r2SCAN run on cubic Na5C3N6 [Im-3m, cubic] (remark: doubtful) finished: density of states within about 0.4 eV of the Fermi level = 0.361 states/eV per atom
PBE+D3(BJ) run on rhombohedral MoAsBr [R3m, rhombohedral], 2D sheet, 2-layer-thick film (remark: doubtful) finished: work function = 5.79 eV